{"formula": "isolated Rh⁰–Ir⁰ atom pair", "case": "zero of energy at infinitely separated atoms, lowest electronic state obtained", "xc": "scalar-relativistic PBE0", "remark": "not checked against measurements; lacks spin-orbit coupling, which matters here", "interaction potential at an internuclear distance of 1.8 Å [eV]": 0.707, "interaction potential at an internuclear distance of 2 Å [eV]": -2.076, "interaction potential at an internuclear distance of 2.2 Å [eV]": -2.881}
{"formula": "InGaZnO₄ in the amorphous phase", "case": "Ga atom (neighbours O at 1.89, 1.90, 1.98 and 2.08 Å; H at 1.69 Å; nearest metal Ga at 3.09 Å; 1.69 Å from the defect) at an O vacancy holding two H (charge +2; as one H on metal and a hydroxyl; the missing O was bonded to 1 In and 2 Ga; nearest metals Ga at 1.9 Å, Ga at 2.1 Å, In at 2.3 Å, Zn at 2.9 Å and Zn at 3.1 Å)", "xc": "DFT (r2SCAN)", "remark": "such values missed their lab check; a learned potential made the glass; includes a lasting rearrangement of the glass", "quadrupole interaction constant C_Q of the ⁷¹Ga nucleus [MHz]": 23.1, "quadrupolar asymmetry": 0.55}
{"formula": "one niobium atom on an unsupported, defect-free monolayer of 1H-WSe₂", "xc": "HSE06+rVV10 on r²SCAN+rVV10 geometries", "remark": "not checked against measurements; a trap on the path costs more to leave; assumes that the spin changes freely", "through-sheet diffusion barrier from where the atom lands [eV]": 0.89}
{"formula": "isolated Rb⁰–Ir⁰ atom pair", "case": "zero of energy at infinitely separated atoms, lowest electronic state obtained", "xc": "scalar-relativistic PBE0", "remark": "not checked against measurements; lacks spin-orbit coupling, which matters here", "interaction potential at an internuclear distance of 1.8 Å [eV]": 3.830, "interaction potential at an internuclear distance of 2 Å [eV]": 0.869, "interaction potential at an internuclear distance of 2.2 Å [eV]": -0.621, "interaction potential at an internuclear distance of 2.4 Å [eV]": -1.289}
{"formula": "AlN(10-10), with one NH2 on each top Al and one H on each top N", "case": "reaction N-H* + MoO2Cl2 → N-MoO2Cl* + HCl (first ligand exchange), 0.93 nm² cell", "xc": "RPBE//r²SCAN+rVV10", "remark": "not checked against measurements", "adsorption energy of the reactant before it reacts (negative values mean binding) [eV]": -0.11, "ΔE_rxn from the separated reactants to the separated products [eV]": 0.58, "ΔE_rxn from the separated reactants to the separated products, at the most favourable site found [eV]": 0.46, "reaction energy excluding product desorption (separated reactants to adsorbed products) [eV]": -0.12, "desorption energy E_des (gaseous product) [eV]": 0.69}
{"formula": "3C-SiC", "case": "nickel dopant on a silicon site (Ni_Si), q = +2", "xc": "DFT-PBEsol", "remark": "from a small supercell, whose images affect the defect strongly", "direction-independent on-site spring constant k of nickel [eV/Å²]": 16.3}
{"formula": "body-centered cubic Nb", "case": "cadmium substitutional (Cd_Nb)", "xc": "DFT-PBEsol", "remark": "this method makes the host too soft in shear; this method missed its lab check", "ΔE^f (hydrostatic, ΔV/V_0 = -1.5%) [meV]": 27, "ΔE^f (hydrostatic, ΔV/V_0 = +1.5%) [meV]": -30, "formation energy shift under -2% in-plane biaxial strain on (110) [meV]": 33, "formation energy shift under +2% in-plane biaxial strain on (110) [meV]": 15, "ΔE_f at -1% strain under uniaxial stress along [100] [meV]": 4, "ΔE_f at +1% strain under uniaxial stress along [100] [meV]": -7}
{"formula": "cubic Cu", "sg": "Fm3̄m, #225", "case": "phosphorus substitutional (P_Cu)", "xc": "r²SCAN + defect scattering theory", "dilute-limit defect resistivity per at.% [μΩ cm per at.%]": 6.75}
{"formula": "vapor-phase Rh(CO)₃ splitting into neutral Rh(CO)₂ and CO fragments", "xc": "CCSD(T)//ωB97X-D3(BJ)", "remark": "not checked against measurements", "bond cleavage energy at 0 K [eV]": 1.36}
{"formula": "O₃ adsorbed on Ge(100)-(2×1) with one OH and one H per dimer, all OH on the same side of the row", "case": "intact molecule, surface coverage 0.78 nm^-2", "xc": "r²SCAN+rVV10", "remark": "at best metastable, as a reacted form is lower in r2SCAN+rVV10; a bond of the surface opens", "energy cost of deforming the surface to its adsorbed geometry [eV]": 2.57, "adsorbate deformation energy [eV]": 1.34, "interaction energy of the deformed adsorbate and surface [eV]": -5.25, "E_c^nl contribution to E_ads [eV]": -0.24, "change in zero-point energy upon adsorption [eV]": 0.03, "highest harmonic ν̃ of the adsorbate [cm-1]": 887}
{"formula": "LiNbO3-type LiTaO₃", "case": "magnesium dopant on a lithium site (Mg_Li)", "xc": "DFT (r2SCAN)", "number of singly occupied orbitals in the +1 charge state": 0.0, "number of singly occupied orbitals in the 0 charge state": 1}
{"formula": "amorphous oxide with a metal composition of In:Ga:Zn = 1:2:1", "case": "Zn atom (bonded to 5 O at 1.97 to 2.28 Å), quenched structure 2, no defects", "xc": "HSE06 on r²SCAN geometries", "remark": "such values missed their lab check; a learned potential made the glass", "⁶⁷Zn C_Q [MHz]": 22.9}
{"formula": "Ca-Sn co-doped wurtzite GaN with 12.5% Ca and 12.5% Sn on the cation sites", "case": "fully relaxed, single Ga₃₆Ca₆Sn₆N₄₈ SQS", "xc": "hybrid DFT (HSE06)", "remark": "the same calculation in r2SCAN+rVV10 missed its lab check", "ε_∞,⊥": 5.38, "ε_∞ parallel to c": 5.50}
{"formula": "zinc-blende GaP", "sg": "F4̄3m, #216", "case": "hydrogen dopant on a phosphorus site (H_P), q = +2, H displaced from the lattice site after relaxation", "xc": "DFT (r2SCAN)", "H displacement from the ideal lattice site [Å]": 0.65}
{"formula": "polar orthorhombic (Pca21) Hf0.75Zr0.25O2", "case": "stress-free, one quasi-random Hf24Zr8O64 cell, uniform polarization reversal through the tetragonal structure", "xc": "DFT-PBEsol", "remark": "the same calculation in r2SCAN+rVV10 missed its lab check; real films switch at far lower fields", "intrinsic E_c from the steepest slope of the path (forward) [MV/cm]": 16.4, "homogeneous-switching coercive field from the path's steepest slope, backward [MV/cm]": 16.1}
{"formula": "a-SiO₂ with a surface OH coverage of 4.1 per nm²", "case": "tetrakis(dimethylamido)hafnium adsorbed on a full inhibitor layer of 1,3-diisopropylimidazol-2-ylidene (bound by IiPr + H* → C9H17N2*; 0.7 per nm²), 1.45 nm² of surface per supercell", "xc": "transition-state theory on rev-vdW-DF2//r²SCAN+rVV10", "remark": "not checked against measurements; one patch of a glass that a learned potential made; the slab has a lower form; with estimated vibrations", "Arrhenius activation energy for molecular desorption (250 °C) [eV]": 1.11, "log10 of the molecular desorption rate constant in s⁻¹ at 150 °C": 9.0, "log10 of the molecular desorption rate constant in s⁻¹ at 250 °C": 11.6}